Compound  Symmetry  System  measured  Method  Remark  Result
PbZnTe2  P3m1  -  -  HSE06+D3  -  electron effective mass m* 0.12 m_e
Mo3C2Si  P6_3/mmc  Re(Mo) (6-fold site), 1 out of 24  -  SG4  doubtful: it includes the strain energy of another functional's geometry  ΔE_sub 1.63 eV
Cs2PbF6  P-3m1  -  -  DFT (PBEsol)  -  calculated Eg (direct) 3.821 eV
In5Ga2As7  P1  neutral In(As) (site 4 of 7), 28-atom simulation cell  -  r2SCAN meta-GGA  -  mean outward displacement of first-shell atoms from the defect site 0.123 Å; maximum host-atom displacement Δr_max 0.190 Å
(110)-oriented CaRhN surface  P4/mmm  12.6-Å-thick slab  -  r2SCAN+SOC  doubtful  vacuum work function 3.50 eV
RbHS  Cmcm  -  RbHS (R-3m): formation enthalpy -268.2 kJ/mol (298 K)  r2SCAN meta-GGA  -  heat of formation -0.92 eV atom⁻¹
SrCa3Rh  P-1  -  -  MACE-MPA-0 (machine-learned potential)  -  polycrystalline shear modulus in the Voigt-Reuss-Hill approximation 10.52 GPa; VRH Young's modulus 27.25 GPa; Poisson's ratio (Voigt–Reuss–Hill average) 0.295; longitudinal wave velocity of the polycrystalline aggregate 3.556 km s⁻¹; polycrystalline transverse sound velocity 1.917 km s⁻¹; Debye temperature from elastic constants 192.9 K
SrCaI4  P2/m  -  -  HISS+SOC  -  calculated energy gap 4.76 eV